Calculations on a (001)-oriented theta-CuGa2 surface (P4/mmm, tetragonal) (11.5-Å-thick slab) with rSCAN (remark: doubtful: it includes the strain energy of another functional's geometry) yield a γ_surf of 1.1 J/m^2.

Calculations on NbO2 (C2/m) with LDA yield an electronic density of states near the Fermi level (within about 0.4 eV) of 0.306 states/eV per atom.

With PBEsol, we obtain for Ni5Y (P6/mmm, hexagonal) a lattice parameter a of 4.808 Å and a unit-cell parameter c of 3.899 Å. Experimentally, Ni5Y (P6/mmm) has a = 4.893, c = 3.975 Å (hexagonal).

Calculations on a neutral Al-on-Cu antisite in Hf2CuAl3 (R-3m) (24-atom cell, from the pure elements) with PET-OMat-S (machine-learned potential) yield a defect formation energy of -0.1 eV.

Calculations on CdMg2O4Zn (P3m1, trigonal) with LDA yield a lattice parameter a of 3.282 Å and a unit-cell parameter c of 10.62 Å.

With PBEsol, we obtain for a (110) thin film of CoSi2 (approx. thickness 9 Å, Mo instead of the outermost Si) an electron work function of 5.1 eV.

With LDA, we obtain for neutral antisite In on the Ga sublattice (site 4 of 4) in Ga2InN3 (P3m1, trigonal) (36-atom supercell, referenced to the pure elements) (remark: doubtful: it includes the strain energy of another functional's geometry) a defect formation energy of 1.0 eV.

With PBEsol, we obtain for a (010)-oriented CHfN2Ti2 surface (Imm2, orthorhombic) (6.5-Å-thick slab) an electron work function of 3.1 eV.

Calculations on a (010)-oriented O5Ta2 surface (Cmmm, orthorhombic) (19.7-Å-thick slab) with HSE06@PBE yield an electron affinity (EA) of 4.0 eV. Measurements on O5Ta2 (phase not stated) find an electron affinity of 3.2 eV.

With LDA, we obtain for a (010)-oriented BFeNi surface (Ima2, orthorhombic) (5.0-Å-thick slab) a net spin moment of 0.9 μ_B/atom.

Calculations on a two-dimensional structure of Ga2SSe (P63mc, hexagonal) (3-layer-thick film) with PBE+D3(BJ) (remark: doubtful) yield an electron band mass of 0.18 m_e.

With PBE, we obtain for Sb substituting for Zn in Mg2CdZnS4 (I-42m) (under +1.2% of biaxial strain in the (001) plane, 1 in 4) (remark: doubtful: the moment doesn't fit the electron count, so bands are partly filled on this k-mesh) a total spin magnetic moment of the cell of 0.779 Bohr magnetons and a highest spin moment of any atom of 0.184 Bohr magnetons.

Calculations on WMo3S8 (P-6m2) with PBE+D3(BJ) yield a bulk modulus B_0 of 63 GPa.

With PBE, we obtain for a Zn substitutional on Ge in CrSi2-type Ge2Ta (Zn doping level: 16.7%) an electronic density of states near the Fermi level (within about 0.4 eV) of 0.301 states/eV per atom.

With PBE0@PBE, we obtain for a sheet of In2Te5 (Cmc21) (1 layer) a calculated bandgap of 2.4 eV.

With HSE06@PBE, we obtain for hexagonal La2O3 (P-3m1) a calculated E_g (direct) of 5.817 eV. Experiment gives La2O3 (C-form, Ia-3) an optical gap of 5.6 eV (film, onset of strong absorption, UV absorption edge).